{"formula": "Sr3GeO5", "sg": "I4/mcm", "case": "Ge-site B, 1 out of 4", "xc": "DD-PBE0", "calculated widest gap near the Fermi level [eV]": 5.006, "calculated gap between filled and empty levels [eV]": 0.000, "net spin moment of the cell [μB]": 1, "largest spin moment on one atom [μB]": 0.163}
{"formula": "beta-yttrium disilicate", "case": "Y-site Ba, 1 out of 6", "xc": "DD-RSH-CAM", "calculated widest gap near the Fermi level [eV]": 6.000, "calculated gap between filled and empty levels [eV]": 1.556, "net spin moment of the cell [μB]": 1, "largest spin moment on one atom [μB]": 0.370}
{"formula": "(100)-oriented Hf2B3 surface", "sg": "Cmcm", "case": "slab thickness = 3.4 Å", "xc": "DFT-HSE06", "remark": "doubtful: it includes the strain energy of another functional's geometry", "surface energy [J/m2]": 3.39}
{"formula": "(100)-oriented stannite-type Cu2HgGeTe4 surface", "case": "slab thickness = 6.1 Å", "xc": "HSEsol+SOC", "calculated smallest direct gap [eV]": 1.000}
{"formula": "AgZnPS3O", "sg": "P1", "xc": "DFT-HSE06", "mean electron mass [m_e]": 0.31}
{"formula": "BaAu2Ga2", "sg": "P4/nmm", "case": "neutral Ga monovacancy (5-fold site), supercell size: 40 atoms", "xc": "OFR2", "density of states within about 0.4 eV of the Fermi level [states/eV per atom]": 0.514}
{"formula": "Gd5Sb3", "sg": "P63/mcm", "case": "neutral H interstitial, supercell size: 32 atoms", "xc": "DFT-r2SCAN", "density of states within about 0.4 eV of the Fermi level [states/eV per atom]": 0.651, "spin polarisation near the Fermi level [%]": 4.89, "net spin moment of the cell [μB]": 154.6, "largest spin moment on one atom [μB]": 7.716}
{"formula": "BaCaP2", "sg": "P-6m2", "xc": "DFT-HSE06", "bulk modulus [GPa]": 46}
{"formula": "Ta5Nb3C4", "sg": "Cm", "case": "neutral Ta monovacancy (site 2 of 5), 36-atom cell, chemical potentials of the pure elements", "xc": "AM05", "remark": "doubtful: it includes the strain energy of another functional's geometry", "defect formation energy [eV]": 5.75}
{"formula": "MnSnSe4", "sg": "C2/m", "case": "neutral Sn monovacancy, supercell size: 36 atoms", "xc": "r2SCAN+rVV10", "spin polarisation near the Fermi level [%]": 27.67, "largest spin moment on one atom [μB]": 3.446}
{"formula": "TiIrGe", "sg": "Pnma", "case": "neutral C interstitial, 24-atom cell, chemical potentials of the pure elements", "xc": "DFT-PBEsol", "defect formation energy [eV]": 1.49}
{"formula": "(100)-oriented RbMoPO5Cl surface", "sg": "P4/nmm", "case": "slab thickness = 12.9 Å", "xc": "MACE-MPA-0 (machine-learned potential)", "surface energy [J/m2]": 0.34}
{"formula": "TiW7", "sg": "Im-3m", "case": "Ti-site Mg, 1 out of 4", "xc": "DFT-HSE06", "density of states within about 0.4 eV of the Fermi level [states/eV per atom]": 0.458}
{"formula": "Ca2Ga2O5", "sg": "Ima2", "xc": "DFT-r2SCAN", "mean electron mass [m_e]": 0.33}
{"formula": "AgAl", "sg": "Fd-3m", "case": "Al-site Ge, 1 out of 16", "xc": "DFT-HSE06", "density of states within about 0.4 eV of the Fermi level [states/eV per atom]": 0.303}
{"formula": "Hf6In2N", "sg": "P-3m1", "case": "(0001) surface, 15.3 Å film", "xc": "DFT-PBEsol", "calculated band gap [eV]": 0.00}
{"formula": "GaAl2In3P3Sb3", "sg": "Pmm2", "xc": "PET-MAD-S 1.6 (machine-learned potential)", "volume [Å³/atom]": 27.1}
{"formula": "Zr2TaSiC4", "sg": "P3m1", "xc": "PET-MAD-S 1.6 (machine-learned potential)", "volume [Å³/atom]": 14.3}
{"formula": "HfSn2S2Se4", "case": "neutral S monovacancy in a sheet, supercell size: 27 atoms", "xc": "SCAN+rVV10", "remark": "doubtful", "electron affinity [eV]": 5.27}
{"formula": "LuMoO4", "sg": "C2/c", "case": "La substituting for Lu, 1 in 4", "xc": "PBEsol+DMFT", "largest lasting moment of a d shell in the paramagnet [μB]": 0.857, "largest instantaneous moment of a d shell [μB]": 1.641}
{"formula": "Cd3ZnS2Te2", "sg": "Pm", "case": "neutral Cd monovacancy (site 1 of 3), 32-atom cell, chemical potentials of the pure elements", "xc": "MACE-MPA-0+D3(BJ) (machine-learned potential)", "defect formation energy [eV]": 2.07}
{"formula": "Pt5Ag7", "sg": "Pm", "xc": "HISS", "density of states within about 0.4 eV of the Fermi level [states/eV per atom]": 0.297}
{"formula": "(001)-oriented HoAu2 surface", "sg": "I4/mmm", "case": "slab thickness = 9.0 Å", "xc": "PBEsol+SOC", "surface energy [J/m2]": 1.30}
{"formula": "1T-TaS2", "sg": "P-3m1", "case": "Pb substituting for Ta, 5.56% Pb", "xc": "r2SCAN+D3(BJ)", "lattice constant a [Å]": 3.417, "lattice constant c [Å]": 5.880, "mean distance from the doped site to its 6 nearest neighbours [Å]": 2.657, "change in volume per atom [%]": 2.435}